{"compound": "pristine NiAl (110) facet", "system": "surface Ni atom (bonded to 6 Al and 4 Ni, and to Cl of the adsorbate; 0.2 Å below the adsorbate-free surface's top heavy atom; one of 2 alike) beside reacted MoOCl4 (split into Cl3MoO (on Al and Ni) and Cl (on Al and Ni)), adsorbate coverage of 1.08 per nm²", "method": "r2SCAN+rVV10", "remark": "other products may be lower", "minimum bond distance r_min(Ni–Al) [angstrom]": 2.34, "longest Ni–Al bond length [angstrom]": 2.64, "shortest Ni–Ni bond length [angstrom]": 2.68, "largest bond length d(Ni–Ni) [angstrom]": 3.03, "nickel–chlorine bond distance to the adsorbate [angstrom]": 2.43}